First-principles data

Compound; Symmetry; Theory; Result
ZnIn5Ga4; C2/m; r2SCAN meta-GGA; formation energy 0.1 eV/atom
cubic perovskite CsHgCl3; -; r²SCAN+rVV10; "shear modulus 14.1 GPa; Young's modulus 37.5 GPa; Poisson ratio 0.33; density 4.96 g/cm³; hydrostatic bulk modulus 37.3 GPa; universal anisotropy index 0.22"
mawbyite (PbFe2(AsO4)2(OH)2); -; r²SCAN+U; "electron density of states mass 13 m_e; effective density of conduction states at 300 K 1.1e+21 per cm³; distance to the next conduction band of its spin 0.00 eV; hole mass 1.8 m_e; hole density of states mass 1.9 m_e; effective density of valence states at 300 K 6.6e+19 per cm³"
In3AlF6; Fmmm; r2SCAN meta-GGA; density 4.72 g/cm³
Y8CTe4S3; R-3m; r2SCAN meta-GGA; "absorption of a small sphere in water (400 to 700 nm) 20 μm²/μm³; absorption of a small sphere in water (700 to 1350 nm) 10 μm²/μm³"
B8O; Pm; r2SCAN meta-GGA; "mean Bader basin volume (B) 6.9 Å³; mean Bader basin volume (O) 11.2 Å³"
NbPd4Pt4; I4/mmm; r2SCAN meta-GGA; "mean Bader charge (Nb) 1.74 e; mean Bader charge (Pd) -0.04 e; mean Bader charge (Pt) -0.39 e"
HfZr2Pd4Sb4; I-42m; HSE06 hybrid DFT; theoretical band gap 0.8 eV
Na2Ce2USe6; C2/m; HSE06 hybrid DFT; theoretical least direct gap 2.57 eV
CsCe2S4; Pnma; r²SCAN+rVV10; "nearest neighbours (Ce–S) 2.74 Å; nearest neighbours (Cs–S) 3.45 Å"
CrSnSe2; P1; r2SCAN meta-GGA; formation energy -0.5 eV/atom
YZrAs2; R-3m; r2SCAN meta-GGA; "mean Bader charge (Y) 1.75 e; mean Bader charge (Zr) 1.74 e; mean Bader charge (As) -1.75 e"